First-principles data

| compound | symmetry | system | functional | remark | result |
|---|---|---|---|---|---|
| TiSi (titanium monosilicide) | Pnma | vanadium on the silicon site | PBEsol on r2SCAN geometries | not checked against measurements | defect formation energy of dissolved V, chemical potentials fixed by bulk V and bulk Si 2.72 eV |
| PtAl2 (platinum dialuminide) | Fm-3m | chromium on the aluminum site | RPBE on r2SCAN geometries | not checked against measurements | defect formation energy of dissolved Cr, chemical potentials fixed by bulk Cr and bulk Al 1.63 eV |